Simulation summary

diffusion of the pair of substitutional Cl and a vacancy on Ni sites along the Σ5 (210)[001] symmetric tilt grain boundary in CsCl-type NiAl by RPBE (remark: not checked against measurements) => defect segregation energy, E_seg, from the NiAl bulk to the boundary (negative for attraction) -1.52 eV
diffusion of the Ni self-interstitial along the coincidence interface of NiAl(110) with O-terminated α-quartz SiO2(0001), domain-matched at 15:8 surface unit cells, 30° twist, SiO₂ carrying strains of 2.9% and 0.8% by RPBE (remark: the same calculation in r2SCAN missed its lab check; an idealized interface; metastable, as the host can rebuild around the defect) => defect segregation energy, E_seg, from the NiAl bulk to the boundary (negative for attraction) -3.44 eV
diffusion of the interstitial O along the coincidence interface of NiAl(110) with Ta-terminated WC-type TaN(0001), domain-matched at 13:20 surface unit cells, 16.1° twist, TaN carrying strains of 1.5% and -0.6% by PBEsol (remark: the same calculation in r2SCAN missed its lab check; an idealized interface) => defect segregation energy, E_seg, from the NiAl bulk to the boundary (negative for attraction) -2.48 eV